zinc-blende gallium monophosphide (F-43m), wavelength: 689 | DFT-HSE06 | HSE06 refractive index at 689 nm 3.02 | double refraction at 689 nm calculated from HSE06 hybrid-functional bands 0.000